Computed values

1. orthorhombic GaO (Imm2), (110) surface, 11.5 Å thick film: GGA-PBEsol surface energy per unit area 1.93 J m-2
2. hexagonal AuYSi (P$\bar{6}$2m), (10$\bar{1}$0) surface, 18.0 Å thick film: DFT-LDA (remark: doubtful: it includes the strain energy of another functional's geometry) surface energy per unit area 1.93 J m-2
3. YInSe2 (R3m), (11-20) surface, 4.0 Å film: DFT-LDA (remark: doubtful: it includes the strain energy of another functional's geometry) surface energy per unit area 0.56 J m-2
4. Co2PtNi8 (C2/m), (001) surface, 10.7 Å film: EAM (force field) surface energy per unit area 2.25 J m-2